First-principles data

Q: What does DFT-PBEsol give for KNa4CuO2Se [P4/mmm]?
A: The directional harmonic mean hole mass ⟨1/m_h*⟩⁻¹ is 1.733 mₑ, the G_H is 16.99 GPa, the aggregate Young's modulus Y (VRH) is 43.89 GPa, the elastic constant C11 is 63.28 GPa and the elastic constant C12 is 16.96 GPa.

Task: estimate the AK13 result for AlGa₃InN₅ [R3m, No. 160].
Answer: directional harmonic mean hole mass ⟨1/m_h*⟩⁻¹ 0.686 mₑ

Q: What does vdW-DF3-opt1 give for MgCaSbCl [R3̄m, No. 166]?
A: The directional harmonic mean hole mass ⟨1/m_h*⟩⁻¹ is 0.430 mₑ.

Task: estimate the PBEsol+D3 result for Ba2MgF6 [I4/mmm] (remark: doubtful).
Answer: directional harmonic mean hole mass ⟨1/m_h*⟩⁻¹ 2.558 mₑ

Q: What does DFT (r2SCAN) give for NbAlPbSrO₆ [F4̄3m, No. 216]?
A: The directional harmonic mean hole mass ⟨1/m_h*⟩⁻¹ is 0.957 mₑ and the highest phonon frequency at q = 0 for the cell used in the calculation is 831.2 cm-1.

Q: What does r²SCAN+rVV10 give for GeS2O8 [C2/m]?
A: The directional harmonic mean hole mass ⟨1/m_h*⟩⁻¹ is 4.603 mₑ.

Task: estimate the PBEsol+D3 result for Zn₃PbSe₂STe [Cm, No. 8] (remark: doubtful).
Answer: directional harmonic mean hole mass ⟨1/m_h*⟩⁻¹ 0.720 mₑ

Q: What does DFT (r2SCAN) give for SrZnO2 [P3121]?
A: The directional harmonic mean hole mass ⟨1/m_h*⟩⁻¹ is 2.451 mₑ and the highest phonon frequency at q = 0 for the cell used in the calculation is 641.9 cm-1.